Calculations on H2 adsorbed on wurtzite CoO(0001) with 5.7 bridging OH per nm² (a model of cobalt's native oxide), carrying the product of Mo(CO)6 → Mo(CO)5* + CO (1.40 nm² cell, gas at 10 Pa) with transition-state theory on rev-vdW-DF2//r2SCAN+rVV10 (remark: not checked against measurements; this method nearly closes the oxide's gap) yield a log10 of the equilibrium fractional coverage by the intact molecule at 250 °C, ignoring reactions of -8.0.

With r2SCAN+rVV10, we obtain for MoO2Cl2 adsorbed on a full inhibitor layer of (dimethylamino)dimethyl(octyl)silane (bound by SiMe2(nOct)(NMe2) → SiC12H28N* + ½ H2; 2.6 per nm²) on bare molybdenum(110) (supercell area of 1.54 nm²) (remark: not checked against measurements; the adsorbed precursor is ionized, so this holds only at about one per cell) an E_ads of the molecule (negative = bound) of -1.38 eV.

Calculations on the reaction O-H* + Ru(PhEt)(Et-chd) → O-Ru(Et-chd)(PhEt·H)* (Ru(PhEt)(Et-chd) = (1-ethyl-1,4-cyclohexadiene)(ethylbenzene)ruthenium) on 4H-SiC(0001) with 1 ML of OH (one atop each surface Si) (0.98 nm² supercell, gas pressure 10 Pa) with transition-state theory on HSE06-D3(BJ)//r2SCAN+rVV10 (remark: r2SCAN+rVV10 missed its lab check on sticking probabilities; a lower path may exist; crowded by its periodic images; on the hexagonally stacked one of this polytype's two terraces; with estimated vibrations) yield a lg(k/s⁻¹) for the reaction starting from the adsorbed state, 250 °C of -10.4.

With transition-state theory on optB88-vdW//r2SCAN+rVV10, we obtain for the reaction Si-H* + Mo(PhEt)2 → Si-Mo(PhEt)(PhEt·H)* (Mo(PhEt)2 = bis(ethylbenzene)molybdenum) on alpha-cristobalite SiO2(101) with 4.9 surface Si-H sites/nm² (1.63 nm² supercell, gas pressure 10 Pa) (remark: r2SCAN+rVV10 missed its lab check on sticking probabilities; a lower path may exist; the path runs on past a lower product; the product can fall back, so it assumes a further step that takes 1 s; the saddle may be that of another motion; with estimated vibrations) a log₁₀ of the net reaction rate per surface site (s⁻¹) at 150 °C, side reactions ignored of -20.4, a log₁₀ of the net reaction rate per surface site (s⁻¹) at 250 °C, side reactions ignored of -19.1, a log₁₀ of the net reaction rate per surface site (s⁻¹) at 350 °C, side reactions ignored of -18.1 and a log₁₀ of the net reaction rate per surface site (s⁻¹) at 450 °C, side reactions ignored of -17.4.

With transition-state theory on rev-vdW-DF2//r2SCAN+rVV10, we obtain for the reaction Mo(PhEt)(PhEt·H)* + H2 → MoH(PhEt)(PhEt·H)* + H* (with that H on an atom that held the fragment) on amorphous Ta2O5 surface with an OH density of 4.7 nm⁻² and chemisorbed O-Mo(PhEt)(PhEt·H)* formed when Mo(PhEt)2 reacts at O-H* with H transferred to one ethylbenzene ligand (1.27 nm² supercell, gas pressure 10 Pa) (remark: not checked against measurements; a higher saddle may lie on the way; a lower path may exist; includes a rearrangement of the surface; one patch of a glass that a learned potential made; the adsorbed and transition states count from slightly different forms of the surface; the precursor's own reaction is doubtful; the reference surface isn't in its lowest form; the slab has a lower form; the surface rearranged as it relaxed; with estimated vibrations) a lg(k/s⁻¹) for the reaction starting from the adsorbed state, 250 °C of 0.0.

With rev-vdW-DF2//r2SCAN+rVV10, we obtain for the reaction Ru(chd)(CO)3 → Ru(CO)3* + chd* (Ru(chd)(CO)3 = tricarbonyl(1,3-cyclohexadiene)ruthenium) at a full inhibitor layer of pyridine (bound by pyridine → C5H4N* + ½ H2; 4.7 per nm²), less one molecule per cell, on bare copper(111) (supercell area of 1.48 nm²) (remark: not checked against measurements; the inhibitors move aside, over an unknown barrier) a ΔE, separated reactants → adsorbed products of -0.23 eV.

Calculations on the reaction Ru(dmbd)(CO)3 → Ru(dmbd)(CO)2* + CO (Ru(dmbd)(CO)3 = tricarbonyl(2,3-dimethylbutadiene)ruthenium) on Si(100)-2×1 fully covered by H–Si–Si–NH2 dimers with the same orientation along the row (supercell area of 1.18 nm²) with r2SCAN+rVV10 yield a d_TS(Ru–N) of the bond formed in the reaction of 2.77 Å, a d_TS(Ru–C) of the bond cleaved in the reaction of 2.72 Å, a TS imaginary frequency (lower bound) of 110 cm^-1 and a zero-point energy difference between the transition state and the separated reactants of -0.03 eV.

With transition-state theory on rev-vdW-DF2//r2SCAN+rVV10, we obtain for tetrakis(dimethylamido)hafnium adsorbed on a full inhibitor layer of pyridine (bound by pyridine → pyridine*; 1.9 per nm²), less one molecule per cell, on model Ru native oxide: disordered RuO2 overlayer on Ru(0001), 3.8 OH per nm² (supercell area of 1.57 nm²) (remark: not checked against measurements; its electronic state is in doubt; one patch of a glass that a learned potential made; with estimated vibrations) an E_a(molecular desorption, 250 °C) in the Arrhenius rate law of 1.58 eV, a log10 of the first-order rate constant for molecular desorption in s⁻¹ at 150 °C of 3.3, a log10 of the first-order rate constant for molecular desorption in s⁻¹ at 250 °C of 7.0 and a log10 of the first-order rate constant for molecular desorption in s⁻¹ at 350 °C of 9.4.

Calculations on tricarbonyl(trimethylenemethane)ruthenium adsorbed on a full inhibitor layer of pyridine (bound by pyridine → C5H4N* + ½ H2; 4.2 per nm²), less one molecule per cell, on bare Pt(111) (1.67 nm² cell) with transition-state theory on r2SCAN+rVV10 (remark: not checked against measurements; it binds more strongly between the inhibitors; with estimated vibrations) yield an E_a(molecular desorption, 250 °C) in the Arrhenius rate law of 0.50 eV, a log10(ν_des / s⁻¹) for desorption of the intact molecule at 250 °C of 17.6, a log10 of the first-order rate constant for molecular desorption in s⁻¹ at 150 °C of 11.6 and a log10 of the first-order rate constant for molecular desorption in s⁻¹ at 250 °C of 12.8.

Calculations on the reaction C5H9O2* → C5H9O* + O* at a full inhibitor layer of pivalic acid (bound by tBuCOOH → C5H9O2* + ½ H2; 3.9 per nm²) on bare TiN(100) (1.78 nm² cell) with transition-state theory on r2SCAN+rVV10 (remark: this method missed its lab check on layers' densities and losses; faster ways of decomposing weren't searched; the loss may only thin the layer; the product can fall back, so it assumes a further step that takes 1 s; the products may lie far above their lowest places; with estimated vibrations) yield a log₁₀ of the net reaction rate per surface site (s⁻¹) at 150 °C, side reactions ignored of -21.2, a log₁₀ of the net reaction rate per surface site (s⁻¹) at 250 °C, side reactions ignored of -17.2, a log₁₀ of the net reaction rate per surface site (s⁻¹) at 350 °C, side reactions ignored of -14.5 and a log₁₀ of the net reaction rate per surface site (s⁻¹) at 450 °C, side reactions ignored of -12.5.

With transition-state theory on rev-vdW-DF2//r2SCAN+rVV10, we obtain for the reaction O-[C3H9Si]* + InCp → O-In* + [C3H9Si]C5H5 (InCp = (cyclopentadienyl)indium) at a full inhibitor layer of (dimethylamino)trimethylsilane (bound by SiMe3(NMe2) + H* → SiC3H9* + C2H7N; 2.7 per nm²) on a-Al2O3 with an OH site density of 7.2 sites/nm² (1.11 nm² supercell, gas pressure 10 Pa) (remark: not checked against measurements; an unconfirmed saddle; one patch of a glass that a learned potential made; the slab has a lower form; with estimated vibrations) a log₁₀ of the net reaction rate per surface site (s⁻¹) at 150 °C, side reactions ignored of -22.7, a log₁₀ of the net reaction rate per surface site (s⁻¹) at 250 °C, side reactions ignored of -18.3 and a log₁₀ of the net reaction rate per surface site (s⁻¹) at 350 °C, side reactions ignored of -15.3.

With transition-state theory on r2SCAN+rVV10, we obtain for the reaction C7H18NO2Si* → C3H8N* + C4H10O2Si* at a full inhibitor layer of (3-aminopropyl)triethoxysilane (bound by APTES → SiC7H18NO2* + C2H5O*; 1.3 per nm²) on bare W(110) (1.48 nm² cell) (remark: this method missed its lab check on layers' densities and losses; faster ways of decomposing weren't searched; the product can fall back, so it assumes a further step that takes 1 s; the products may lie far above their lowest places; with estimated vibrations) a log₁₀ of the net reaction rate per surface site (s⁻¹) at 150 °C, side reactions ignored of -0.4, a log₁₀ of the net reaction rate per surface site (s⁻¹) at 250 °C, side reactions ignored of -0.4, a log₁₀ of the net reaction rate per surface site (s⁻¹) at 350 °C, side reactions ignored of -0.4 and a log₁₀ of the net reaction rate per surface site (s⁻¹) at 450 °C, side reactions ignored of -0.4.

Calculations on the reaction Ta(NMe2)5 → Ta(NMe2)4* + NMe2* (Ta(NMe2)5 = pentakis(dimethylamido)tantalum) on bare cubic TaN(100), distorted (1.54 nm² cell) with r2SCAN+rVV10 (remark: this method missed its lab check on barriers; a higher saddle may lie on the way; a structure isn't fully relaxed; the adsorbed molecule has a nearly broken bond; the ideal slab's distortion is peculiar to this cell; the saddle covers only part of the step; the saddle may be that of another motion) yield an activation energy from the adsorbed state of 0.15 eV.

Calculations on the reaction Cu(hfac)2 → Cu(hfac)* + hfac* (Cu(hfac)2 = bis(hexafluoroacetylacetonato)copper) at a full inhibitor layer of (dimethylamino)trimethylsilane (bound by SiMe3(NMe2) → SiC5H14N* + ½ H2; 1.9 per nm²), less one molecule per cell, on bare ruthenium(0001) (supercell area of 1.57 nm²) with rev-vdW-DF2//r2SCAN+rVV10 (remark: not checked against measurements) yield a ΔE, separated reactants → adsorbed products of -3.82 eV.

Calculations on the reaction O-[C4H12NSi]* + HfCl4 → O-HfCl3* + [C4H12NSi]Cl at a full inhibitor layer of bis(dimethylamino)dimethylsilane (bound by SiMe2(NMe2)2 + H* → SiC4H12N* + C2H7N; 2.0 per nm²), less one molecule per cell, on Mo native oxide, modeled as a-MoO3 with 4.1 OH/nm² (1.46 nm² supercell, gas pressure 10 Pa) with transition-state theory on rev-vdW-DF2//r2SCAN+rVV10 (remark: not checked against measurements; a surface atom is drawn up, over an unknown barrier; from a constrained structure, not a true saddle; one patch of a glass that a learned potential made; the reference layer relaxed to a lower form; with estimated vibrations) yield a log₁₀ of the net reaction rate per surface site (s⁻¹) at 150 °C, side reactions ignored of -9.6, a log₁₀ of the net reaction rate per surface site (s⁻¹) at 250 °C, side reactions ignored of -7.9 and a log₁₀ of the net reaction rate per surface site (s⁻¹) at 350 °C, side reactions ignored of -6.8.

Calculations on the reaction O-H* + Si3H8 → O-SiH(SiH3)2* + H2 on a-HfO2 with an OH site density of 6.7 sites/nm² (supercell area of 1.19 nm²) with rev-vdW-DF2//r2SCAN+rVV10 (remark: r2SCAN+rVV10 missed its lab check on barriers; one patch of a glass that a learned potential made) yield an activation energy from the adsorbed state of 1.01 eV and an apparent barrier (transition state vs. separated reactants) of 0.36 eV.

With r2SCAN+rVV10, we obtain for the reaction C5H7O2* + H2O → Hacac + OH* at a full inhibitor layer of acetylacetone (enol) (bound by Hacac → C5H7O2* + H*; 2.6 per nm²) on clean C54-TiSi2(001) (supercell area of 1.57 nm²) (remark: this method missed its lab check on layers' densities and losses; includes a rearrangement of the surface; the slab has a lower form) an activation energy from the adsorbed state of 0.60 eV.

With transition-state theory on rev-vdW-DF2//r2SCAN+rVV10, we obtain for the reaction Hf(NMe2)4 → Hf(NMe2)3* + NMe2* (Hf(NMe2)4 = tetrakis(dimethylamido)hafnium) at a full inhibitor layer of (dimethylamino)trimethylsilane (bound by SiMe3(NMe2) → SiC5H14N* + ½ H2; 2.0 per nm²) on bare rhodium(111) (0.99 nm² supercell, gas pressure 10 Pa) (remark: not checked against measurements; a surface atom is drawn up, over an unknown barrier; from a constrained structure, not a true saddle; its electronic state is in doubt; r2SCAN+rVV10's magnetism here may be an artefact; with estimated vibrations) a lg(k/s⁻¹) for the reaction starting from the adsorbed state, 250 °C of -29.1.

Calculations on the reaction Si3H8 → SiH2(SiH3)* + SiH3* on bare Si0.5Ge0.5(100) in the p(2×2) buckled-dimer reconstruction (1.22 nm² supercell, gas pressure 10 Pa) with transition-state theory on optB88-vdW//r2SCAN+rVV10 (remark: r2SCAN+rVV10 missed its lab check on sticking probabilities; a higher saddle may lie on the way; a lower path may exist; an unconfirmed saddle; one random arrangement of the alloy; with estimated vibrations) yield a lg(k/s⁻¹) for the reaction starting from the adsorbed state, 250 °C of 7.9.

Calculations on the reaction MoO(OH)(acac)2* + H2 → MoHO(OH)(acac)* + Hacac on AlN(0001), with NH2 on three in four of the top Al atoms and NH3 on the rest, carrying the product of N-H* + MoO2(acac)2 → N-MoO(OH)(acac)2* (supercell area of 1.00 nm²) with rev-vdW-DF2//r2SCAN+rVV10 (remark: not checked against measurements; the polar slab has an unscreened field; the precursor's own reaction is doubtful) yield a ΔE, separated reactants → adsorbed products of -0.03 eV, an overall reaction energy, separated reactants to separated products of 0.78 eV and a by-product desorption energy of 0.81 eV.

With transition-state theory on ωB97M-V//r2SCAN+rVV10, we obtain for B2H6 adsorbed on Ge(100)-(2×1) with two H per dimer, one on each dimer atom (1.28 nm² supercell, gas pressure 10 Pa) (remark: not checked against measurements) a log10 of the equilibrium fractional coverage by the intact molecule at 250 °C, ignoring reactions of -8.1.

Calculations on the initial uptake of bis(acetylacetonato)dicarbonylruthenium with no inhibitor on bare Ru(0001) versus amorphous Al2O3 with 7.2 OH per nm² (precursor at 10 Pa) with transition-state theory on optB88-vdW//r2SCAN+rVV10 (no better than guessing on published processes) (remark: r2SCAN+rVV10 missed its lab check on sticking probabilities; first steps on ideal surfaces, not a film's selectivity; one patch of a glass that a learned potential made; the slab has a lower form; this approach missed its lab check on selectivity; uptake on Ru(0001) may be too high) yield a log10 of the ratio of the uptake rate on Ru(0001) to that on Al2O3 at 250 °C of 9.5 and a log10 of the ratio of the uptake rate on Ru(0001) to that on Al2O3 at 350 °C of 8.6.

Calculations on the reaction Ru(acac)2(CO)2 → Ru(acac)(CO)2* + acac* (Ru(acac)2(CO)2 = bis(acetylacetonato)dicarbonylruthenium) on hydroxylated m-ZrO2(-111) with 4.5 bridging OH/nm² (supercell area of 1.33 nm²) with HSE06-D3(BJ)//r2SCAN+rVV10 (remark: r2SCAN+rVV10 missed its lab check on barriers; a higher saddle may lie on the way) yield an apparent barrier (transition state vs. separated reactants) of -1.06 eV.

With transition-state theory on rev-vdW-DF2//r2SCAN+rVV10, we obtain for the reaction N-H* + Ru(acac)2(CO)2 → N-Ru(acac)(CO)2* + Hacac (Ru(acac)2(CO)2 = bis(acetylacetonato)dicarbonylruthenium) on a-Si3N4 with an areal density of 4.3 per nm² for NH2 and 4.3 per nm² for NH (2.33 nm² supercell, gas pressure 10 Pa) (remark: this method missed its lab check on sticking probabilities; its edge-sharing tetrahedra may be unusually reactive; one patch of a glass that a learned potential made; the saddle may be that of another motion; the slab has a lower form) an Arrhenius activation energy referenced to the adsorbed state at 250 °C of 1.32 eV, a lg(k/s⁻¹) for the reaction starting from the adsorbed state, 250 °C of -0.2, a lg(k_rev/s⁻¹), T = 250 °C of 10.7 and a log10 of the reaction probability per impingement at T = 250 °C of -12.5.